Calculated properties

Experiment gives TiO2 (phase not stated) a band gap of 3.0 eV (bulk). TiO2 (C2/m, No. 12) was studied in HSE06, where its calculated band gap equals 3.8 eV.
Within HSE06, Ba3AgWO6F (P21, No. 4) is found to have a calculated band gap of 3.7 eV.
CaZnAl2GeTe3 (P21, No. 4) was studied in HSE06, where its calculated band gap equals 1.5 eV.
SrBi2O4 (C2/m) was studied in r2SCAN+U, where its calculated band gap equals 2.6 eV.
Within r2SCANh, RbHfAsSe (P21/m, No. 11) is found to have a calculated band gap of 1.0 eV.
Within HSE06, CdAsP (I212121, No. 24) is found to have a calculated band gap of 1.1 eV.
Within HSE06, Ca5O4S (R-3m, No. 166) is found to have a calculated band gap of 3.0 eV.
Within r²SCAN, LuHfN2 (Fd-3m, No. 227) is found to have a calculated band gap of 0.0 eV.
SiS2 (P42/nmc) was studied in HSE06+D3, where its calculated band gap equals 2.5 eV.
Rb3HTe (Pm-3m, No. 221) was studied in HSE06, where its calculated band gap equals 3.6 eV.
Within GW (G0W0@r2SCAN), Be24C9N4 (I4/m) (start: r²SCAN) is found to have a calculated band gap of 2.9 eV.
RbInTe2 (I4/mcm, No. 140) was studied in r²SCAN, where its calculated band gap equals 1.5 eV.
Within HSE06, Ba16Sr7PtU8O48 (P-1, No. 2) is found to have a calculated band gap of 2.8 eV.
Within vdW-DF3-opt2, Ga(NH2)F2 (Cc, No. 9) is found to have a calculated band gap of 4.2 eV.
Mg11BeB18O39 (P3m1, No. 156) was studied in HSE06, where its calculated band gap equals 6.8 eV.
Y2ZnSe4 (Fd-3m, No. 227) was studied in HSE06, where its calculated band gap equals 1.1 eV.
1T-VS2 was studied in HSE06, where its calculated band gap equals 0.4 eV.
As measured, Mg0.5Zn0.5O (alloy) has a band gap of 4.5 eV (film, metastable solid solution). ordered Mg0.5Zn0.5O (Pmmn, No. 59) was studied in r²SCAN, where its calculated band gap equals 3.1 eV.
Within HSE06, HgGa4As4S (R3m) is found to have a calculated band gap of 1.0 eV.
Within HSE06, MgNi2Ga2 (P-3m1, No. 164) is found to have a calculated band gap of 0.0 eV.
Within HSE06, KBa2SrRu2O9 (P63/mmc, No. 194) is found to have a calculated band gap of 0.0 eV.
In the lab, CaTiO3 (perovskite) shows a band gap of 3.5 eV (approximate value). Within HSE06, tetragonal CaTiO3 (I4/mcm, No. 140) is found to have a calculated band gap of 3.9 eV.
Within r²SCAN, SrNbCN (Pmmn, No. 59) is found to have a calculated band gap of 0.0 eV.
Li3Y7Ge2S8 (R3m, No. 160) was studied in HSE06, where its calculated band gap equals 0.0 eV.